Calculations on AuAl3P4 in P3m1 with rSCAN yield a density of states within about 0.2 eV of the Fermi level of 0.278 states/eV per atom. Calculations on BaIrPdO6 (barium iridium palladium oxide) in P312, #149 ((0001)-plane biaxial strain: -2.4%) with BLYP yield a density of states within about 0.2 eV of the Fermi level of 0.292 states/eV per atom, a spin polarisation near the Fermi level of 21.87 % and a largest spin moment on one atom of 1.337 μB. Calculations on intermetallic BaLi2AgZn in I4mm, #107 with AM05 yield a density of states within about 0.2 eV of the Fermi level of 0.538 states/eV per atom. With r2SCAN, we obtain for Ba2SnGe (barium tin germanide) in Amm2, #38 a density of states within about 0.2 eV of the Fermi level of 0.303 states/eV per atom and a mean Fermi velocity of 3.121 10⁵ m/s. Calculations on BaNiRhP2 (barium nickel rhodium phosphide) in I-4m2, #119 with r2SCAN yield a density of states within about 0.2 eV of the Fermi level of 0.774 states/eV per atom. Calculations on AuVS2 (gold vanadium sulfide) in R-3m, #166 with HSE06 yield a density of states within about 0.2 eV of the Fermi level of 0.291 states/eV per atom and a mean Fermi velocity of 3.889 10⁵ m/s. With r2SCAN+rVV10, we obtain for NiAu in P4/nmm (at 2 GPa) a density of states within about 0.2 eV of the Fermi level of 0.708 states/eV per atom, a mean Fermi velocity of 3.387 10⁵ m/s, a spin polarisation near the Fermi level of -62.37 % and a largest spin moment on one atom of 0.707 μB. Calculations on AlScGa in P63/mmc with r2SCAN yield a density of states within about 0.2 eV of the Fermi level of 0.672 states/eV per atom. Calculations on intermetallic LuAu4 in I4/mmm, #139 with PBEsol yield a density of states within about 0.2 eV of the Fermi level of 0.405 states/eV per atom, a shear modulus (Hill average) of 31.83 GPa, a Young's modulus (Hill average) of 88.52 GPa, an elastic constant C11 of 163.8 GPa, an elastic constant C12 of 130.5 GPa and an elastic constant C13 of 109.7 GPa. Calculations on ZrHfCSe in P63mc, #186 (keeping the HfZrCS lattice) with HSE06 yield a density of states within about 0.2 eV of the Fermi level of 0.153 states/eV per atom. With rVV10, we obtain for TiSn in P63/mmc a density of states within about 0.2 eV of the Fermi level of 0.646 states/eV per atom and a mean Fermi velocity of 2.794 10⁵ m/s. With HSE06, we obtain for intermetallic RuCo4Al5 in P4/mmm, #123 a density of states within about 0.2 eV of the Fermi level of 0.166 states/eV per atom. With r2SCAN, we obtain for Co2RuFeZr2Sc2 in I4mm, #107 ((001)-plane biaxial strain: +2.4%) a density of states within about 0.2 eV of the Fermi level of 0.393 states/eV per atom, an energy relative to the unstrained cell of 18.83 meV/atom and a mean in-plane stress, positive in tension of 7.648 GPa. With PBEsol+SOC, we obtain for intermetallic Ti3Mo2Pt in P4/mmm, #123 a density of states within about 0.2 eV of the Fermi level of 1.014 states/eV per atom. Calculations on RhZn2Al in I-4m2 with TM yield a density of states within about 0.2 eV of the Fermi level of 0.331 states/eV per atom and a mean Fermi velocity of 5.897 10⁵ m/s. With HSE06, we obtain for intermetallic AgCuBi in I4mm, #107 (keeping the AgCuIn lattice) a density of states within about 0.2 eV of the Fermi level of 0.259 states/eV per atom and a mean Fermi velocity of 12.15 10⁵ m/s. Calculations on PtCoO2 in R-3m with vdW-DF3-opt2 yield a density of states within about 0.2 eV of the Fermi level of 0.148 states/eV per atom. Calculations on Sc2Zr2BiSb (scandium zirconium bismuth antimonide) in I4mm, #107 with rVV10 yield a density of states within about 0.2 eV of the Fermi level of 1.046 states/eV per atom. Calculations on Co3Si in P63/mmc (+2% biaxial strain in the (10-10) plane) with r2SCAN yield a density of states within about 0.2 eV of the Fermi level of 0.946 states/eV per atom, an energy relative to the unstrained cell of 13.12 meV/atom and a mean in-plane stress, positive in tension of 9.929 GPa. With LDA, we obtain for intermetallic LaTi3 in Cmmm, #65 (keeping the LaSc3 lattice) a density of states within about 0.2 eV of the Fermi level of 2.356 states/eV per atom, a mean Fermi velocity of 2.009 10⁵ m/s and a largest spin moment on one atom of 0.000 μB. With vdW-DF3-opt2, we obtain for TaNb3Se2 in P4mm a density of states within about 0.2 eV of the Fermi level of 0.624 states/eV per atom. With PBEsol, we obtain for intermetallic TaRu2Cu in I-4m2, #119 a density of states within about 0.2 eV of the Fermi level of 1.264 states/eV per atom, a mean Fermi velocity of 2.146 10⁵ m/s, a shear modulus (Hill average) of 96.08 GPa, a Young's modulus (Hill average) of 257.1 GPa, an elastic constant C11 of 333.8 GPa and an elastic constant C12 of 254.2 GPa. With HSE06, we obtain for Mg2Sc6C (magnesium scandium carbide) in Fm-3m, #225 a density of states within about 0.2 eV of the Fermi level of 0.501 states/eV per atom. With HSE12+SOC, we obtain for TiNi2B2 (titanium nickel boride) in I4/mmm, #139 a density of states within about 0.2 eV of the Fermi level of 0.342 states/eV per atom. With PBEsol, we obtain for intermetallic Cu5Sn in C2, #5 a density of states within about 0.2 eV of the Fermi level of 0.287 states/eV per atom. With vdW-DF2, we obtain for intermetallic ZrIn2Ga in I4/mmm, #139 a density of states within about 0.2 eV of the Fermi level of 0.362 states/eV per atom and a mean Fermi velocity of 6.330 10⁵ m/s. With WC, we obtain for RuSe2 (ruthenium selenide) in P42/mnm, #136 a density of states within about 0.2 eV of the Fermi level of 0.514 states/eV per atom. Calculations on intermetallic SrLaCuIn in F-43m, #216 (keeping the SrLaAuIn lattice) with r2SCAN yield a density of states within about 0.2 eV of the Fermi level of 0.720 states/eV per atom, a mean Fermi velocity of 4.198 10⁵ m/s, a Drude plasma energy (mean over directions) of 4.028 eV and a resistivity times mean free path, ρλ (mean over directions) of 15.77 10⁻¹⁶ Ω m². Calculations on LaIr5Al2 in I4/mmm (on the lattice of LaPt5Al2) with PBEsol+SOC yield a density of states within about 0.2 eV of the Fermi level of 0.785 states/eV per atom. With PBEsol, we obtain for V4CN in P-3m1 a density of states within about 0.2 eV of the Fermi level of 0.539 states/eV per atom, a shear modulus (Hill average) of 135.5 GPa, a Young's modulus (Hill average) of 343.1 GPa, an elastic constant C11 of 484.0 GPa, an elastic constant C12 of 122.9 GPa and an elastic constant C13 of 127.9 GPa. Calculations on Heusler Pd2LiGe in Fm-3m, #225 with LDA yield a density of states within about 0.2 eV of the Fermi level of 0.436 states/eV per atom and a mean Fermi velocity of 7.264 10⁵ m/s. With r2SCAN+SOC, we obtain for intermetallic FeIr7 in Fm-3m, #225 (remark: not the ground state; doubtful) a density of states within about 0.2 eV of the Fermi level of 0.793 states/eV per atom.